First-principles data

We ran r2SCAN on Ag2Cu2O3 (I41/amd) (at 600 K) and found that its cutoff frequency for 50% of the phonon heat transport in 100 nm grains is 115 cm⁻¹ and its cutoff frequency for 90% of the phonon heat transport in 100 nm grains is 286 cm⁻¹.